Computed values

We ran r2SCAN on antimony-121 Mössbauer spectra of RhSbS in #29 and found that its Sb isomer shift δ (vs. InSb) is -0.13 mm/s, its e²qQ for Sb is -15.95 mm/s, its EFG tensor eigenvalue V_zz for Sb is 36.4 ×10²¹ V/m² and its η of the EFG at Sb is 0.07.
When the 121Sb Mössbauer spectrum of CaRh6Sb3As in P-6m2 is calculated with r2SCAN, the Sb isomer shift δ (vs. InSb) is 1.91 mm/s, the e²qQ for Sb is 5.02 mm/s, the EFG tensor eigenvalue V_zz for Sb is 11.4 ×10²¹ V/m² and the η of the EFG at Sb is 0.99.
When the 121Sb Mössbauer spectrum of Fr4TlSbCl12 in P4/mmm is calculated with r2SCAN+rVV10, the Sb isomer shift δ (vs. InSb) is 4.55 mm/s, the e²qQ for Sb is 0.37 mm/s, the EFG tensor eigenvalue V_zz for Sb is -0.83 ×10²¹ V/m² and the η of the EFG at Sb is 0.00.
When the 121Sb Mössbauer spectrum of LiWSbO6 in Pbcn is calculated with r2SCAN, the Sb isomer shift δ (vs. InSb) is 8.16 mm/s, the e²qQ for Sb is -2.43 mm/s, the EFG tensor eigenvalue V_zz for Sb is 5.54 ×10²¹ V/m² and the η of the EFG at Sb is 0.87.
We ran r2SCAN on the 121Sb Mössbauer spectrum of RbPuSbO6 in Imma and found that its Sb isomer shift δ (vs. InSb) is 8.34 mm/s, its e²qQ for Sb is 2.28 mm/s, its EFG tensor eigenvalue V_zz for Sb is -5.19 ×10²¹ V/m² and its η of the EFG at Sb is 0.19.
We ran r2SCAN on antimony-121 Mössbauer spectra of Sc6SbTe2 in #62 and found that its Sb isomer shift δ (vs. InSb) is 2.02 mm/s, its e²qQ for Sb is 3.44 mm/s, its EFG tensor eigenvalue V_zz for Sb is -7.85 ×10²¹ V/m² and its η of the EFG at Sb is 0.58.
When antimony-121 Mössbauer spectra of Ti4NiSb2 in #140 is calculated with r2SCAN, the Sb isomer shift δ (vs. InSb) is 1.22 mm/s, the e²qQ for Sb is 1.67 mm/s, the EFG tensor eigenvalue V_zz for Sb is -3.81 ×10²¹ V/m² and the η of the EFG at Sb is 0.43.
We ran r2SCAN on antimony-121 Mössbauer spectra of Hf3Ni4Sb2As2 in #121 and found that its Sb isomer shift δ (vs. InSb) is 2.43 mm/s, its e²qQ for Sb is 4.30 mm/s, its EFG tensor eigenvalue V_zz for Sb is -9.80 ×10²¹ V/m² and its η of the EFG at Sb is 0.55.
When the 121Sb Mössbauer spectrum of Cs8Sb2Te in Immm is calculated with r2SCAN+rVV10, the Sb isomer shift δ (vs. InSb) is 0.82 mm/s, the e²qQ for Sb is 2.36 mm/s, the EFG tensor eigenvalue V_zz for Sb is -5.39 ×10²¹ V/m² and the η of the EFG at Sb is 0.04.
We ran r2SCAN+rVV10 on antimony-121 Mössbauer spectra of BiSb in #160 and found that its Sb isomer shift δ (vs. InSb) is -2.01 mm/s, its e²qQ for Sb is 2.47 mm/s, its EFG tensor eigenvalue V_zz for Sb is -5.62 ×10²¹ V/m² and its η of the EFG at Sb is 0.00.
When antimony-121 Mössbauer spectra of CoRhSb2 in #164 is calculated with r2SCAN, the Sb isomer shift δ (vs. InSb) is 1.20 mm/s, the e²qQ for Sb is -3.87 mm/s, the EFG tensor eigenvalue V_zz for Sb is 8.82 ×10²¹ V/m² and the η of the EFG at Sb is 0.02.
We ran r2SCAN+rVV10 on antimony-121 Mössbauer spectra of SrEuAg2Sb2 in #164 and found that its Sb isomer shift δ (vs. InSb) is 1.71 mm/s, its e²qQ for Sb is 5.93 mm/s, its EFG tensor eigenvalue V_zz for Sb is -13.5 ×10²¹ V/m² and its η of the EFG at Sb is 0.00.
When antimony-121 Mössbauer spectra of Sc6Pd5Sb in #65 is calculated with r2SCAN, the Sb isomer shift δ (vs. InSb) is 0.99 mm/s, the e²qQ for Sb is -0.95 mm/s, the EFG tensor eigenvalue V_zz for Sb is 2.17 ×10²¹ V/m² and the η of the EFG at Sb is 0.95.
When antimony-121 Mössbauer spectra of BaAgSb in #109 is calculated with r2SCAN+rVV10, the Sb isomer shift δ (vs. InSb) is 1.45 mm/s, the e²qQ for Sb is 7.24 mm/s, the EFG tensor eigenvalue V_zz for Sb is -16.5 ×10²¹ V/m² and the η of the EFG at Sb is 0.12.
When antimony-121 Mössbauer spectra of Dy3Cu3Sb4 in #220 is calculated with r2SCAN, the Sb isomer shift δ (vs. InSb) is 1.24 mm/s, the e²qQ for Sb is 7.34 mm/s, the EFG tensor eigenvalue V_zz for Sb is -16.7 ×10²¹ V/m² and the η of the EFG at Sb is 0.00.
We ran r2SCAN on antimony-121 Mössbauer spectra of Ti8CuSb2 in #12 and found that its Sb isomer shift δ (vs. InSb) is 2.37 mm/s, its e²qQ for Sb is 1.84 mm/s, its EFG tensor eigenvalue V_zz for Sb is -4.19 ×10²¹ V/m² and its η of the EFG at Sb is 0.95.
When antimony-121 Mössbauer spectra of Li5SbS4Cl2 in #38 is calculated with r2SCAN, the Sb isomer shift δ (vs. InSb) is 2.58 mm/s, the e²qQ for Sb is 0.29 mm/s, the EFG tensor eigenvalue V_zz for Sb is -0.67 ×10²¹ V/m² and the η of the EFG at Sb is 0.94.
When the 121Sb Mössbauer spectrum of Ba4BiSbO in I4mm is calculated with r2SCAN+rVV10, the Sb isomer shift δ (vs. InSb) is 1.29 mm/s, the e²qQ for Sb is 1.11 mm/s, the EFG tensor eigenvalue V_zz for Sb is -2.53 ×10²¹ V/m² and the η of the EFG at Sb is 0.00.
When antimony-121 Mössbauer spectra of Ti5ZnSb3 in #193 is calculated with r2SCAN, the Sb isomer shift δ (vs. InSb) is 1.98 mm/s, the e²qQ for Sb is 3.00 mm/s, the EFG tensor eigenvalue V_zz for Sb is -6.84 ×10²¹ V/m² and the η of the EFG at Sb is 0.70.
When antimony-121 Mössbauer spectra of Ti4InSbN2 in #187 is calculated with r2SCAN, the Sb isomer shift δ (vs. InSb) is 0.33 mm/s, the e²qQ for Sb is 8.78 mm/s, the EFG tensor eigenvalue V_zz for Sb is -20.0 ×10²¹ V/m² and the η of the EFG at Sb is 0.00.
When the 121Sb Mössbauer spectrum of TiNi5Sb in P4/mmm is calculated with r2SCAN, the Sb isomer shift δ (vs. InSb) is 1.46 mm/s, the e²qQ for Sb is 1.96 mm/s, the EFG tensor eigenvalue V_zz for Sb is -4.48 ×10²¹ V/m² and the η of the EFG at Sb is 0.00.
When antimony-121 Mössbauer spectra of Eu2AlSbO7 in #74 is calculated with r2SCAN, the Sb isomer shift δ (vs. InSb) is 8.04 mm/s, the e²qQ for Sb is -5.49 mm/s, the EFG tensor eigenvalue V_zz for Sb is 12.5 ×10²¹ V/m² and the η of the EFG at Sb is 0.21.
When the 121Sb Mössbauer spectrum of Hf6AuSb2 in P-62m is calculated with r2SCAN, the Sb isomer shift δ (vs. InSb) is 2.46 mm/s, the e²qQ for Sb is -0.53 mm/s, the EFG tensor eigenvalue V_zz for Sb is 1.22 ×10²¹ V/m² and the η of the EFG at Sb is 0.00.
We ran r2SCAN on antimony-121 Mössbauer spectra of Dy3Au3Sb4 in #220 and found that its Sb isomer shift δ (vs. InSb) is 0.48 mm/s, its e²qQ for Sb is 9.71 mm/s, its EFG tensor eigenvalue V_zz for Sb is -22.1 ×10²¹ V/m² and its η of the EFG at Sb is 0.00.